{"formula": "Tl3Ce3ScS8", "sg": "R-3m", "xc": "r²SCAN+rVV10", "states at Fermi level with spin-orbit coupling [per eV per atom]": 0.99}
{"formula": "Nb3Co3Ir2", "sg": "Pmmm", "xc": "r²SCAN", "states at Fermi level with spin-orbit coupling [per eV per atom]": 0.68, "cohesive energy with spin-orbit coupling [eV/atom]": 5.98}
{"formula": "ScAuGe", "sg": "Pnma", "xc": "r²SCAN", "states at Fermi level with spin-orbit coupling [per eV per atom]": 0.12}
{"formula": "W2NiIr", "sg": "Pmm2", "xc": "r²SCAN", "states at Fermi level with spin-orbit coupling [per eV per atom]": 0.62, "cohesive energy with spin-orbit coupling [eV/atom]": 6.63}
{"formula": "HgMnIO6", "sg": "C2", "xc": "r²SCAN", "states at Fermi level with spin-orbit coupling [per eV per atom]": 0.09}
{"formula": "LaAc2ThP4", "sg": "P2/m", "xc": "r²SCAN+rVV10", "states at Fermi level with spin-orbit coupling [per eV per atom]": 0.24}
{"formula": "Ba2Ir2As2N", "sg": "P-1", "xc": "r²SCAN", "states at Fermi level with spin-orbit coupling [per eV per atom]": 0.39}
{"formula": "HfPdSi", "sg": "P21/m", "xc": "r²SCAN", "states at Fermi level with spin-orbit coupling [per eV per atom]": 0.24}
{"formula": "Sc14HfNb", "sg": "Amm2", "xc": "r²SCAN", "states at Fermi level with spin-orbit coupling [per eV per atom]": 1.04, "cohesive energy with spin-orbit coupling [eV/atom]": 4.21}
{"formula": "CaHfCu10", "sg": "Pmmm", "xc": "r²SCAN", "states at Fermi level with spin-orbit coupling [per eV per atom]": 0.53, "cohesive energy with spin-orbit coupling [eV/atom]": 3.99}
{"formula": "Ca2Rh4IrB4", "sg": "Fmmm", "xc": "r²SCAN", "states at Fermi level with spin-orbit coupling [per eV per atom]": 0.36, "cohesive energy with spin-orbit coupling [eV/atom]": 5.83}
{"formula": "AuZn3", "sg": "P63/mmc", "xc": "r²SCAN", "states at Fermi level with spin-orbit coupling [per eV per atom]": 0.20}